Simulation summary

[r²SCAN, with the LDA for the positron, unrelaxed] trigonal Sn4Zr8CN3 in P-3m1, no. 164, vacancy: N1: positron lifetime with N1 missing = 157 ps